DFT results

formula & space group & case & method & result \\
\hline
ordered PbSe0.5Te0.5 & No. 25 & uniaxial strain ∥ [010]: +2.4%, transverse dimensions constant & DFT-r2SCAN & lowest zone-center optical phonon frequency (negative if imaginary) -59.72 cm-1 \\
Ag2CdGeS3Se & No. 8 & - & PET-OMat-S+D3(BJ) (machine-learned potential) & G_Hill 14.54 GPa; Young's modulus (Voigt–Reuss–Hill average) 40.09 GPa; Poisson's ratio νH in the Hill approximation 0.378; aggregate compressional wave velocity VP 3.812 km/s; polycrystalline transverse sound velocity 1.687 km/s; θD from elastic constants 198.2 K \\